DFT results

r2SCAN gives Sr2Cu3GaSn4 (P-4m2, No. 115) a colour CIELAB (L*) of 78, a colour CIELAB (a*) of -1, a colour CIELAB (b*) of 3 and a colour CIELAB (C*) of 4.

r2SCAN gives VMn2Ga5 (I4/mmm, No. 139) a colour CIELAB (L*) of 80, a colour CIELAB (a*) of -1, a colour CIELAB (b*) of 5 and a colour CIELAB (C*) of 5.

r2SCAN+rVV10 gives Y3PTe2 (C2/m, No. 12) a colour CIELAB (L*) of 55, a colour CIELAB (a*) of -3, a colour CIELAB (b*) of -2 and a colour CIELAB (C*) of 4.

r2SCAN gives W2NiRh (Pmm2, No. 25) a colour CIELAB (L*) of 79, a colour CIELAB (a*) of 1, a colour CIELAB (b*) of 1 and a colour CIELAB (C*) of 1.